In2Al3P3As2 (11-20) surface (space group R3m, no. 160), 8.1 Å thick film by GGA-PBEsol => surface energy 0.7 J/m²